Calculated properties

TASK predicts that a (100) slab of InAl4Sb5 in I-4 (19.7 Å film) has an ionization potential (IP) of 4.79 eV.